CsBe2VF8 (space group No. 148) / r²SCAN+U / mean Bader charge on cesium atoms 0.95 e / mean Bader charge on beryllium atoms 1.78 e / mean Bader charge on vanadium atoms 2.17 e / mean Bader charge on fluorine atoms -0.84 e
Sr2MgAu4Ga3 (space group No. 115) / r²SCAN / g(EF) 0.53 per eV per atom
Pt3AuO6 (space group No. 65) / r²SCAN / logarithmic derivative of the magnetic moment with respect to volume 0.24 / B 219 GPa
Zr2Pd3Cu (space group P4mm) / r²SCAN / G 59.7 GPa / Young's modulus (Y) 159 GPa / ν 0.33 / ρ 9.34 g cm⁻³ / B 157 GPa / universal elastic anisotropy (AU) 0.69
CoInF6 (space group No. 2) / r²SCAN+U shifted to the HSE06 gap / E_onset (direct absorption, α = 1/μm) 4.15 eV / computed absorption onset energy minus bandgap 0.15 eV / E_onset (direct absorption, α = 10/μm) 5.06 eV / direct contribution to the absorption coefficient at 589 nm 0.00 per μm / theoretical maximum power conversion efficiency of a 0.5 μm thick solar cell from direct absorption 0.0 %
Na2CoPdO4 (space group No. 10) / r²SCAN+U shifted to the HSE06 gap / refractive index extrapolated to infinite wavelength 2.35 / high-frequency dielectric constant ε∞ 5.52 / refractive index at 589 nm 2.57 / optical anisotropy Δn in the long-wavelength limit 0.490 / optical birefringence at 589 nm 0.750 / E_onset (direct absorption, α = 1/μm) 2.43 eV
MgTeF6 (space group No. 148) / r²SCAN / volume 14.3 Å³/atom
Y4Co2Zn3 (space group No. 10) / r²SCAN / G 29.2 GPa / Young's modulus (Y) 76.0 GPa / ν 0.30 / ρ 5.98 g cm⁻³ / B 64.7 GPa / universal elastic anisotropy (AU) 0.58
BaScO3 (space group Pm-3m) / r²SCAN / mean local plus induced spin moment per O atom 0.33 μ_B
FrPd2F5 (space group Imma) / r²SCAN shifted to the HSE06 gap / refractive index extrapolated to infinite wavelength 1.79 / high-frequency dielectric constant ε∞ 3.22 / refractive index at 589 nm 1.87 / optical anisotropy Δn in the long-wavelength limit 0.100 / optical birefringence at 589 nm 0.118 / E_onset (direct absorption, α = 1/μm) 2.81 eV
BaPt3GaSi (space group Cmcm) / r²SCAN / Ba 5p electron count per atom (filled states) 6.0 / Ba 5p-band center vs. EF (occupied states) -13.61 eV / Pt 5d electron count per atom (filled states) 9.1 / Pt 5d-band center vs. EF (occupied states) -3.67 eV / Ga 4s electron count per atom (filled states) 1.4 / Ga 4s-band center vs. EF (occupied states) -6.92 eV
CsAuBr2Cl (space group No. 139) / r²SCAN+rVV10 / ΔE_hull 0.0 meV per atom / cohesive energy 2.90 eV per atom / ρ 5.47 g cm⁻³ / formation enthalpy with spin-orbit coupling -1.124 eV per atom
Ba6SrIn2 (space group No. 12) / r²SCAN / Vzz(Sr) -3.54 ×10²¹ V/m² / electric field gradient asymmetry η at the strontium nucleus 0.70 / Sr NQCC (absolute value) 26.1 MHz / maximum strontium nuclear quadrupole resonance (NQR) frequency 4.18 MHz / Vzz(In) 6.25 ×10²¹ V/m² / electric field gradient asymmetry η at the indium nucleus 0.44
Ag3NbSe2S2 (space group No. 35) / r²SCAN+rVV10 / bulk modulus 26 GPa
Sn2O(C4O4)·H2O (space group No. 12) / r²SCAN+rVV10 / elastic constant C44 19.2 GPa / elastic constant C55 6.8 GPa / elastic constant C66 9.7 GPa / elastic constant C15 3.1 GPa / elastic constant C25 0.1 GPa / elastic constant C35 -3.1 GPa
TcF6 (space group Pnma) / r²SCAN+rVV10 / mean Bader charge on technetium atoms 2.96 e / mean Bader charge on fluorine atoms -0.49 e
Ca4Co3C5 (space group P-1) / r²SCAN / average Bader volume of Ca 13.8 Å³ / average Bader volume of Co 19.3 Å³ / average Bader volume of C 15.2 Å³
CaMgSn (space group No. 11), tin-119 Mössbauer spectra / r²SCAN / average isomer shift relative to CaSnO3 or SnO2 1.78 mm/s
LuBi2O4Br (space group P4/mmm) / r²SCAN + SOC / hole-band spin splitting 0.00 meV / k-linear spin-splitting coefficient of the valence band 0.00 eV Å / SOC-induced conduction-band spin splitting 0.00 meV / conduction-band spin-splitting coefficient α 0.00 eV Å
Ba3Pd4In4 (space group No. 71) / r²SCAN / volume 25.7 Å³/atom
CaCu2Ge (space group No. 194) / r²SCAN / elastic constant C11 177 GPa / elastic constant C12 63.1 GPa / elastic constant C13 17.6 GPa / elastic constant C33 95.4 GPa / elastic constant C44 20.4 GPa
FeP2O7 (space group Cc) / HSE / magnitude of the largest Fe magnetic moment within atomic spheres 3.98 μ_B / magnitude of the largest O magnetic moment within atomic spheres 0.53 μ_B
Mn3Pd4Al (space group No. 139) / r²SCAN + SOC / mL(Pd) with spins along the c direction 0.007 μ_B / Pd orbital moment for magnetization along the a axis 0.006 μ_B
Y6Pd13Al4 (space group No. 229) / r²SCAN / interband imaginary permittivity ε″ at 0.5 eV 76 / interband imaginary permittivity ε″ at 0.75 eV 59 / interband imaginary permittivity ε″ at 1 eV 56 / interband imaginary permittivity ε″ at 1.25 eV 26 / interband imaginary permittivity ε″ at 1.5 eV 17 / interband imaginary permittivity ε″ at 2 eV 14